DFT (LDA) run on CoFe₃ (#71) finished: net spin moment = 2.36 μB per atom [expt.: CoFe3 (phase not stated): saturation moment per atom = 2.5 μB (approximate peak value of Fe-Co alloys near this composition)]
rVV10 run on Br₄CrCu (#10), S-on-Br substitution (next to 1 Cr and 2 Cu), 1 in every 16 substituted finished: substitution energy E_sub = 0.54 eV
DFT (r2SCAN) run on Al₆CoNi₃Ru₂ (#65), neutral Al antisite on the Ni site (8-fold site), supercell size: 36 atoms finished: density of states N(E) averaged over approximately EF ± 0.4 eV = 0.409 states/eV per atom
PBEsol+D3(BJ) run on BiSb₃Se₃Te₃ (#8), neutral Sb antisite on the Se site (next to 3 Bi and 3 Sb), supercell size: 30 atoms (remark: doubtful) finished: net spin magnetization integrated over the cell = 0.324 Bohr magnetons, maximum local spin moment = 0.041 Bohr magnetons
GFN1-xTB (tight binding) run on Al₄As₃P (#215) finished: bulk modulus = 69 GPa
MACE-MPA-0 (machine-learned potential) run on In2GaAlO6 (P-6m2), neutral Al interstitial, 30-atom cell, from the pure elements finished: formation energy E_f = 0.84 eV
rev-vdW-DF2 run on AlGe₂SbSe₅ (#156), ultrathin sheet, 1-layer finished: mean NN distance = 2.729 Å, height difference Δz between the highest and lowest atoms = 13.07 Å, lattice parameter a = 3.904 Å
PBE+D3(BJ) run on FH₄N (#186), neutral vacant H site (site 2 of 2), supercell size: 36 atoms finished: net spin magnetization integrated over the cell = 1 Bohr magnetons, maximum local spin moment = 0.985 Bohr magnetons